r2SCAN+rVV10 predicts that the band of the rock of CH3 bonded to Si (the highest in wavenumber of 3 such; 3 modes per cell) at the reacting site before the step O-SiMe3* + BCl3 → O-BCl2* + SiMe3Cl (earlier: SiMe3(NMe2) binds at O-H and loses NMe2 as HNMe2) on OH-terminated α-cristobalite SiO2(101) with 4.9 single Si-OH groups per nm² (1.6 nm² cell) (remark: such values missed their lab check in r2SCAN+rVV10) has a minimum harmonic wavenumber among the band's modes of 852 cm^-1, a maximum harmonic wavenumber among the band's modes of 874 cm^-1, a harmonic vibrational frequency for an electric field normal to the surface of 874 cm^-1 and a harmonic IR band position for light polarized parallel to the surface of 856 cm^-1.